Calculated properties

Task: estimate the AM05 result for the neutral point defect C_i in cubic dititanium carbide (Fd-3m, #227) (24-site supercell).
Answer: DOS within ~0.4 eV of EF 0.534 states/eV per atom

Q: What does MS1 give for the neutral point defect Se_Te (site 2 of 3) in monoclinic Fe2Te3Se (Pm, #6) (24-atom simulation cell, with respect to the elemental phases) (remark: doubtful: it includes the strain energy of another functional's geometry)?
A: The ΔEf is -0.14 eV.

Task: estimate the PBEsol result for the point defect Cu_Ag in monoclinic Ag2HgSnSe2Te2 (C2, #5) (1/8 substitution).
Answer: calculated energy of the lowest unoccupied state relative to the highest occupied state 0.000 eV

Q: What does PBEsol give for Sr2ZrTaO6 (Fm-3m)?
A: The atomic volume is 13.5 Å^3/atom.

Task: estimate the r2SCAN result for the point defect Rh_Co in hexagonal Co3Si (P63/mmc, #194) (1/18 substitution).
Answer: ΔE_sub -0.15 eV

Q: What does r2SCAN give for the (001) surface plane of monoclinic Ag4ZnIn2 (C2/m, #12) (14.6-Å-thick slab)?
A: The mean nearest-neighbor separation is 2.748 Å, the slab thickness between the outermost nuclei is 12.32 Å and the minimum atomic pair distance r_min is 2.673 Å.

Q: What does r2SCAN+D4 give for the (11-20) surface plane of rhombohedral CsO3Br (R3m, #160) (9.7-Å-thick slab)?
A: The IP is 6.86 eV.

Q: What does PBEsol give for the neutral point defect Ti_In in orthorhombic Ti6InBi (Amm2, #38) (32-site supercell)?
A: The DOS within ~0.4 eV of EF is 1.273 states/eV per atom.

Task: estimate the MACE-MPA-0+D3(BJ) (machine-learned potential) result for monoclinic Mo5Se9Te (Cm, #8) (remark: without LO-TO splitting).
Answer: ω_max(Γ) 331 cm-1

Q: What does r2SCAN+SOC give for the (0001) surface of Sc4HfAl2 (R-3m) (7.3 Å film)?
A: The surface energy per unit area is 1.28 J/m2.

Task: estimate the HISS+SOC result for the (001) surface plane of orthorhombic HfZrBi (Pnma, #62) (14.2-Å-thick slab) (remark: doubtful: it includes the strain energy of another functional's geometry).
Answer: surface energy per unit area 1.54 J/m2

Q: What does r2SCAN+D4 give for orthorhombic Ba6Au3Sb2As (Immm, #71) (remark: doubtful)?
A: The electron band mass is 0.18 m_e.

Task: estimate the PBEsol result for the (001) surface plane of orthorhombic BaAg2HfSe4 (I222, #23) (12.8-Å-thick slab).
Answer: calculated direct band gap 1.171 eV

Task: estimate the rVV10 result for tetragonal Sr2ZnO2I2 (I4/mmm, #139) (remark: without LO-TO splitting).
Answer: ω_max(Γ) 431 cm-1

Task: estimate the r2SCAN result for Cd substituting for In (site 1 of 4) in In2AlP2As (P3m1) (1 in 16).
Answer: lattice constant a 4.103 Å, lattice constant c 20.34 Å, average nearest-neighbor distance at the 4-coordinate dopant site 2.573 Å and relative change in volume per atom -0.188 %

Task: estimate the TM result for CaLa3Pt8 (R3m).
Answer: DOS within ~0.4 eV of EF 0.542 states/eV per atom

Task: estimate the PBEsol result for Hf6Fe2CoN6 (Fmmm).
Answer: atomic volume 11.4 Å^3/atom

Task: estimate the HSE06 result for the (110) surface plane of tetragonal TiVCrMn (P4mm, #99) (4.1-Å-thick slab) (remark: doubtful: a missing or small moment may come from starting with too little spin, or none).
Answer: DOS within ~0.2 eV of EF 0.871 states/eV per atom

Task: estimate the rVV10 result for the neutral point defect Hf_i in monoclinic In2HfSe3 (P21/m, #11) (48-site supercell) (remark: doubtful: the moment doesn't fit the electron count, so bands are partly filled on this k-mesh).
Answer: total spin moment ms of the cell 0.500 μB and largest on-site spin moment 0.093 μB

Task: estimate the r2SCAN result for β-beryllium oxide.
Answer: calculated largest energy gap near the Fermi level 8.085 eV and calculated energy of the lowest unoccupied state relative to the highest occupied state 8.085 eV
Measurements on BeO (P63mc) find a band gap of 10.6 eV.

Task: estimate the r2SCANh result for the point defect Pb_Sn in kesterite MgCu2SnSe4 (1/4 substitution).
Answer: calculated energy of the lowest unoccupied state relative to the highest occupied state 0.565 eV

Q: What does MVS give for the point defect Mg_Na in orthorhombic NaAgF4 (Fmmm, #69) (1/4 substitution)?
A: The calculated largest energy gap near the Fermi level is 4.623 eV and the calculated energy of the lowest unoccupied state relative to the highest occupied state is 0.000 eV.

Task: estimate the LAK result for the (100) surface of Pb3S2Se (Immm) (6.3 Å film).
Answer: vacuum work function 4.35 eV

Task: estimate the HSE06 result for a neutral C interstitial in Zr6CN2 (P-31m) (27-atom cell).
Answer: DOS within ~0.4 eV of EF 0.463 states/eV per atom

Task: estimate the optPBE-vdW result for the (001) surface of LiBiF4 (I41/a) (11.2 Å film).
Answer: IP 8.03 eV

Q: What does r2SCAN give for the (001) surface of Au2Ag8In (C2/m) (6.2 Å film)?
A: The calculated band-gap energy is 0.00 eV.

Q: What does BLYP give for the point defect La_Sr in cubic SrAu4Sn (F-43m, #216) (1/4 substitution) (remark: doubtful)?
A: The ΔE_sub is -0.24 eV.

Task: estimate the r2SCAN result for the neutral point defect Au_Sn (next to 4 Au and 8 Pd) in tetragonal Pd7Au6Sn3 (P4/mmm, #123) (32-site supercell).
Answer: DOS within ~0.4 eV of EF 0.316 states/eV per atom

Q: What does r2SCAN give for monoclinic YSc2In2N5 (C2/m, #12)?
A: The average distance d_avg from In to the 6 nearest atoms is 2.348 Å.

Q: What does HSE06 give for the (100) surface of ZnVO3 (Pnma) (7.7 Å film)?
A: The IP is 6.18 eV.

Q: What does PET-OMat-S (machine-learned potential) give for tetragonal Mn2ZnAl (P4/mmm, #123)?
A: The modulus of rigidity (Hill average) is 70.83 GPa, the Young's modulus (Voigt–Reuss–Hill average) is 174.2 GPa, the elastic stiffness constant C11 is 181.5 GPa, the elastic stiffness constant C12 is 58.87 GPa, the elastic stiffness constant C13 is 85.52 GPa and the elastic stiffness constant C33 is 144.8 GPa.

Task: estimate the r2SCAN+rVV10 result for the (11-20) surface plane of trigonal NiCu5 (P-3m1, #164) (6.3-Å-thick slab).
Answer: net magnetization 0.10 μB per atom